At the vdW-DF3-opt2 level, NbRuFeIn in F-43m shows an elastic constant C44 of 96.13 GPa, a Poisson's ratio (Hill average) of 0.312, a longitudinal speed of sound in a polycrystal of 5.777 km/s, a transverse speed of sound in a polycrystal of 3.017 km/s and an elastic Debye temperature of 407.1 K.
According to HSEsol, fluorite-type H2La in #225 has an elastic constant C44 of 54.49 GPa, a Poisson's ratio (Hill average) of 0.272, a longitudinal speed of sound in a polycrystal of 4.739 km/s, a transverse speed of sound in a polycrystal of 2.654 km/s and an elastic Debye temperature of 358.9 K. Experimentally, it has a Debye temperature of 243 K.
According to PET-OMAD-S (machine-learned potential), CGe6Si5 in #156 has an elastic constant C44 of 41.73 GPa, a Poisson's ratio (Hill average) of 0.263, a Vickers hardness (empirical estimate) of 7.023 GPa, a longitudinal speed of sound in a polycrystal of 5.915 km/s, a transverse speed of sound in a polycrystal of 3.355 km/s and an elastic Debye temperature of 411.2 K.
At the MACE-MPA-0 (machine-learned potential) level, Co4Ga3Ge in #166 shows an elastic constant C44 of 56.16 GPa, a Poisson's ratio (Hill average) of 0.341, a longitudinal speed of sound in a polycrystal of 5.436 km/s, a transverse speed of sound in a polycrystal of 2.671 km/s and an elastic Debye temperature of 390.8 K.
At the PET-OMat-S (machine-learned potential) level, Al5In2P3Sb4 in #160 shows an elastic constant C44 of 24.89 GPa, a Poisson's ratio (Hill average) of 0.277, a Vickers hardness (empirical estimate) of 4.155 GPa, a longitudinal speed of sound in a polycrystal of 4.685 km/s, a transverse speed of sound in a polycrystal of 2.603 km/s and an elastic Debye temperature of 285.7 K.
At the MACE-MPA-0 (machine-learned potential) level, Be3SeTe5Zn3 in #156 shows an elastic constant C44 of 21.06 GPa, a Poisson's ratio (Hill average) of 0.294, a longitudinal speed of sound in a polycrystal of 4.213 km/s, a transverse speed of sound in a polycrystal of 2.276 km/s and an elastic Debye temperature of 257.3 K.
At the MACE-MPA-0 (machine-learned potential) level, CeYCu4In2 in P4/mmm shows an elastic constant C44 of 41.55 GPa, a Poisson's ratio (Hill average) of 0.302, a longitudinal speed of sound in a polycrystal of 4.214 km/s, a transverse speed of sound in a polycrystal of 2.243 km/s and an elastic Debye temperature of 279.0 K.
According to MACE-MPA-0 (machine-learned potential), SiGeO4 in I-4 has an elastic constant C44 of 21.60 GPa, a Poisson's ratio (Hill average) of 0.151, a longitudinal speed of sound in a polycrystal of 4.653 km/s, a transverse speed of sound in a polycrystal of 2.983 km/s and an elastic Debye temperature of 385.0 K.
At the PET-MAD-S 1.6 (machine-learned potential) level, Bi2Cs2La2S in #139 shows an elastic constant C44 of 5.92 GPa, a Poisson's ratio (Hill average) of 0.271, a longitudinal speed of sound in a polycrystal of 2.680 km/s, a transverse speed of sound in a polycrystal of 1.502 km/s and an elastic Debye temperature of 140.7 K.
According to SevenNet-0 (machine-learned potential), CTi2 in #164 has an elastic constant C44 of 31.54 GPa and a Poisson's ratio (Hill average) of 0.292.
According to SevenNet-0 (machine-learned potential), ordered Zn0.25Hg0.75S0.25Te0.75 in #160 has an elastic constant C44 of 7.92 GPa, a Poisson's ratio (Hill average) of 0.390, a longitudinal speed of sound in a polycrystal of 2.646 km/s, a transverse speed of sound in a polycrystal of 1.125 km/s and an elastic Debye temperature of 118.6 K.
According to MACE-MPA-0 (machine-learned potential), AsGa4N2Sb in #156 has an elastic constant C44 of 10.13 GPa, a Poisson's ratio (Hill average) of 0.334, a longitudinal speed of sound in a polycrystal of 3.586 km/s, a transverse speed of sound in a polycrystal of 1.792 km/s and an elastic Debye temperature of 227.6 K.
At the PET-OMAD-S (machine-learned potential) level, AlHfTa in #194 (lattice parameters set to TiTaAl values) shows an elastic constant C44 of 64.75 GPa, a Poisson's ratio (Hill average) of 0.314, a longitudinal speed of sound in a polycrystal of 4.785 km/s, a transverse speed of sound in a polycrystal of 2.493 km/s and an elastic Debye temperature of 327.2 K.
According to HSE, AgTaO3 in Pm-3m has an elastic constant C44 of 73.07 GPa, a Poisson's ratio (Hill average) of 0.299, a longitudinal speed of sound in a polycrystal of 6.378 km/s, a transverse speed of sound in a polycrystal of 3.417 km/s and an elastic Debye temperature of 490.9 K.
At the MACE-MPA-0 (machine-learned potential) level, MoNi3 in #194 shows an elastic constant C44 of 78.01 GPa, a Poisson's ratio (Hill average) of 0.313, a longitudinal speed of sound in a polycrystal of 5.853 km/s, a transverse speed of sound in a polycrystal of 3.052 km/s and an elastic Debye temperature of 443.9 K.
At the PET-OMat-S (machine-learned potential) level, Fe3Mn2Ni3Pd2 in #123 shows an elastic constant C44 of 94.48 GPa, a Poisson's ratio (Hill average) of 0.324, a longitudinal speed of sound in a polycrystal of 5.408 km/s, a transverse speed of sound in a polycrystal of 2.761 km/s and an elastic Debye temperature of 394.8 K.
At the SevenNet-l3i5 (machine-learned potential) level, NbSnAs in P4/nmm shows an elastic constant C44 of 15.39 GPa and a Poisson's ratio (Hill average) of 0.377.
At the SevenNet-0 (machine-learned potential) level, CsScTe2 in #194 (lattice parameters set to RbScTe2 values) shows an elastic constant C44 of 16.36 GPa, a Poisson's ratio (Hill average) of 0.319, a longitudinal speed of sound in a polycrystal of 3.193 km/s, a transverse speed of sound in a polycrystal of 1.645 km/s and an elastic Debye temperature of 167.5 K.
At the MACE-MPA-0 (machine-learned potential) level, As2Ba5OSe in #123 (lattice parameters set to Ba5Sb2OSe values) shows an elastic constant C44 of 15.28 GPa, a Poisson's ratio (Hill average) of 0.230, a longitudinal speed of sound in a polycrystal of 3.212 km/s, a transverse speed of sound in a polycrystal of 1.901 km/s and an elastic Debye temperature of 186.4 K.
At the HSE level, Ca2MgGeN in P4/mmm shows an elastic constant C44 of 67.62 GPa, a Poisson's ratio (Hill average) of 0.181, a longitudinal speed of sound in a polycrystal of 6.536 km/s, a transverse speed of sound in a polycrystal of 4.078 km/s and an elastic Debye temperature of 494.2 K.
According to PET-OMat-S (machine-learned potential), P2Ru2Y in #129 has an elastic constant C44 of 29.01 GPa, a Poisson's ratio (Hill average) of 0.394, a longitudinal speed of sound in a polycrystal of 5.481 km/s, a transverse speed of sound in a polycrystal of 2.292 km/s and an elastic Debye temperature of 306.1 K.
According to PET-OMat-S (machine-learned potential), FeSn4 in #124 (remark: doubtful: it relaxed to a cell whose proportions differ from the given one's by over 8%) has an elastic constant C44 of 30.28 GPa, a Poisson's ratio (Hill average) of 0.335, a longitudinal speed of sound in a polycrystal of 3.296 km/s, a transverse speed of sound in a polycrystal of 1.641 km/s and an elastic Debye temperature of 190.8 K.
According to SevenNet-0 (machine-learned potential), CuIn4Ni2 in #166 has an elastic constant C44 of 21.99 GPa, a Poisson's ratio (Hill average) of 0.392, a longitudinal speed of sound in a polycrystal of 3.574 km/s, a transverse speed of sound in a polycrystal of 1.508 km/s and an elastic Debye temperature of 190.2 K.
At the PET-MAD-S 1.6 (machine-learned potential) level, RaSr2Hg6As6 in P-31m shows an elastic constant C44 of 10.10 GPa, a Poisson's ratio (Hill average) of 0.332, a longitudinal speed of sound in a polycrystal of 2.879 km/s, a transverse speed of sound in a polycrystal of 1.445 km/s and an elastic Debye temperature of 159.6 K.